Computed values

Crystal; Space group; System; Method; Remark; Result
ScCoZn; Imma; -; AM05; doubtful: it includes the strain energy of another functional's geometry; formation energy -0.3 eV atom⁻¹
UCd2O5; C2/c; +3% biaxial strain in the (001) plane; r2SCAN; doubtful: two programs disagree under PBEsol; "b lattice parameter 5.529 Å; d_max from Cd to its first coordination shell 2.418 Å"
Au2CdSiSe3Te; Cm; -; r2SCAN; -; volume 26 A^3/atom
GeNiSi; Pnma; on the lattice of GeRuSi; r2SCAN; -; density of states N(E) averaged over approximately E_F ± 0.4 eV 0.392 states/eV per atom